At the PBEsol on HSE06 geometries level, $\mathrm{Sc_{Hf}}$ in polar orthorhombic HfO$_2$ [Pca2$_1$, No. 29] (charge 0, spin 1/2, about C1 symmetry, nucleus: O with 2 Hf at 2.02 to 2.11 Å and 1 Sc at 2.16 Å, 2.68 Å from the atom with the most spin) (remark: a lower, rearranged state exists; the electron may be partly the host's own) shows a ¹⁷O hyperfine coupling (A$_{xx}$ + A$_{yy}$ + A$_{zz}$)/3 of -4.50 MHz, an electron–nuclear dipolar coupling constant T for ¹⁷O (A∥ = A$_{iso}$ + 2T) of -13.4 MHz and a net unpaired spin inside the atomic Voronoi polyhedron of 0.086 electrons.

At the HSE06 level, $\mathrm{Mn_{Zr}}$ in monoclinic ZrO$_2$ (charge +1, spin 2, about C1 symmetry, nucleus: O with 1 Mn at 1.89 Å and 3 Zr at 2.19 to 2.32 Å, 1.89 Å from the atom with the most spin) shows a ¹⁷O hyperfine coupling (A$_{xx}$ + A$_{yy}$ + A$_{zz}$)/3 of 2.47 MHz, an electron–nuclear dipolar coupling constant T for ¹⁷O (A∥ = A$_{iso}$ + 2T) of 3.27 MHz, a ¹⁷O nuclear quadrupole coupling e²Qq/h of -4.80 MHz, an electric field gradient asymmetry parameter of 0.18, a net unpaired spin inside the atomic Voronoi polyhedron of -0.026 electrons and a N$_s$↑ − N$_s$↓ in the atom's PAW sphere of -0.002 electrons.